Calculated properties

LuY₂AlO₆ (space group P2₁/c); DFT (r2SCAN); shear modulus: 90 GPa; Young's modulus: 234 GPa
Na7CuSi8O8N8 (space group P1); derived from HSE06, and from the study of self-trapping (r2SCAN+rVV10, with the carrier's self-interaction removed), with any spin-orbit correction; calculated band gap, with any spin-orbit shift, less the depth of the self-trapped hole's level: 1.87 eV
Na₇Fe₉O₁₈ (space group P1̄); r2SCAN+U+rVV10; volume: 11.0 Å³/atom
ordered Mg₀.₅Zn₀.₅As₂ (space group F222); DFT (r2SCAN); energy of formation: -0.29 eV/atom
Tb₂Hf₂O₇ (space group Ama2); hybrid DFT (HSE06); static permittivity: 21.4
Zr8O3N (space group C2/m); DFT (r2SCAN); bulk modulus: 171 GPa
LiPtTe (space group P3̄m1); r2SCAN+D4; net moment: 0.00 μB/atom
BaSr3Cu12O16 (space group Immm), (011) surface; DFT (r2SCAN); surface energy: 0.97 J/m2
Hg₂ZnTe₃ (010) surface (space group Cc); r2SCAN+rVV10; surface energy: 0.30 J/m2
ScCoGa₅ (102) surface (space group P4/mmm), no spin; DFT (r2SCAN); surface energy: 1.28 J/m2
HgIn2SnP4 (space group P-42m); r2SCAN+rVV10; energy of formation: -0.16 eV/atom
Ca₃MgTe₂Se₂ (space group Pmm2); DFT (r2SCAN); density: 4.17 g/cm³; energy above competing phases: 60 meV/atom; cohesive energy: 4.05 eV/atom
AgBe₂AlTe₄ (space group Pmn2₁); an optimally tuned hybrid with spin-orbit coupling; calculated band gap: 2.59 eV
TiSi₂N₄ (space group P3̄m1); G0W0@r2SCAN; calculated band gap by G0W0: 1.69 eV
AgW₂Se₂S₂I (space group Pc); r2SCAN+rVV10; net moment: 0.00 μB/atom
CaSiF₆ (space group P3̄1c); DFT (r2SCAN); shear modulus: 20 GPa; Young's modulus: 46 GPa